HfZrO4 (space group Pc), vacancy of O next to a vacancy of O, polar orthorhombic phase, Hf and Zr in alternate (001) planes, charge -2, on the O site with 2 Hf at 2.04 to 2.13 Å and 1 Zr at 2.17 Å and the O site with 2 Hf at 2.13 to 2.25 Å and 2 Zr at 2.13 to 2.26 Å | DFT-r2SCAN (remark: such values missed their lab check) | initial-state shift in O 1s core-electron binding energy (ΔCEBE) from its perfect-crystal value, for a single atom 2.3 Å from the defect center -0.07 eV | initial-state shift in O 1s core-electron binding energy (ΔCEBE) from its perfect-crystal value, for a single atom 2.5 Å from the defect center -0.10 eV | initial-state O 1s ΔBE referenced to the defect-free host (1 atom, distance to defect center 2.8 Å, algebraic minimum over 2 nonequivalent sites at that distance) -0.30 eV | initial-state O 1s core-level shift (CLS, binding-energy scale) from pristine bulk for one atom in the shell 2.8 Å from the defect center, higher in value of the shell's 2 site classes -0.21 eV | initial-state shift in O 1s core-electron binding energy (ΔCEBE) from its perfect-crystal value, for a single atom 2.9 Å from the defect center 0.35 eV | initial-state shift in O 1s core-electron binding energy (ΔCEBE) from its perfect-crystal value, for a single atom 3.1 Å from the defect center -0.19 eV
α-aluminum(III) oxide (space group R3̄c), defect pair of Cl replacing O and an O monovacancy (Cl_{O}–V_{O}), charge state +1 | DFT-r2SCAN (remark: such values missed their lab check) | initial-state shift in O 1s core-electron binding energy (ΔCEBE) from its perfect-crystal value, for a single atom 3.5 Å from the defect center 0.53 eV | initial-state shift in O 1s core-electron binding energy (ΔCEBE) from its perfect-crystal value, for a single atom 3.6 Å from the defect center 0.41 eV | initial-state shift in O 1s core-electron binding energy (ΔCEBE) from its perfect-crystal value, for a single atom 4.0 Å from the defect center 0.44 eV | initial-state shift in O 1s core-electron binding energy (ΔCEBE) from its perfect-crystal value, for a single atom 4.1 Å from the defect center 0.64 eV